At the r2SCAN level, the ZnHgSSe (112̄0) surface (R3m, No. 160) (8.1-Å-thick slab) shows a conduction band minimum below the vacuum level of 4.36 eV. At the HSE06 level, Sc₃NO₃ (P2₁/m, No. 11) shows an average volume per atom of 11.4 Å³/atom. At the HSE12 level, the Pd₂LaGeSb (110) surface (P4/nmm, No. 129) (6.7-Å-thick slab) shows a calculated band gap Eg of 0.00 eV. At the HSE06 level, the NbAlC₂ (112̄0) surface (R3̄m, No. 166) (6.2-Å-thick slab) shows a conduction band minimum below the vacuum level of 4.13 eV. According to BEEF-vdW, a neutral Hf-on-Cu antisite in Hf4CuZn (P4/mcc) (24-atom cell, from the pure elements) (remark: doubtful: it includes the strain energy of another functional's geometry) has a formation enthalpy of 1.34 eV. According to r2SCAN, the AlCoIrHf (110) surface (F4̄3m, No. 216) (8.7-Å-thick slab) has a near-Fermi-level density of states (DOS, window half-width ≈ 0.2 eV) of 0.476 states/eV per atom, a spin polarisation near the Fermi level of 9.93 % and a largest on-site spin moment of 1.321 Bohr magnetons. According to LDA, a neutral F interstitial in MgTe (R-3m) (28-atom cell) (remark: doubtful) has a total spin magnetic moment of the cell of 0.000 Bohr magnetons and a largest on-site spin moment of 0.000 Bohr magnetons. At the HSE06 level, the point defect Y_In⁰ (site 1 of 2) in In₂YKI₆ (R3, No. 146) (periodic cell with 30 atoms) shows a calculated largest spacing between adjacent energy levels near the Fermi level of 1.627 eV, a calculated E_gap (HOMO-LUMO) of 1.030 eV, a total spin magnetic moment of the cell of 2 Bohr magnetons and a largest on-site spin moment of 0.438 Bohr magnetons.